Computed values

bare Cu(111), one impact of a neutral 50 eV Ar atom, incident at 55° from the normal, on a line that passes 1.03 Å from Cu at the top and 1.82 Å from Cu at the top, slab at 0 K by r²SCAN molecular dynamics (remark: one trajectory, not a mean) => kinetic energy of the scattered Ar 36.21 eV, retained energy fraction of reflected Ar 72.4 %, polar emission angle of reflected argon, measured from the target normal 63 °, deflection angle of the reflected Ar from its incoming direction 64 °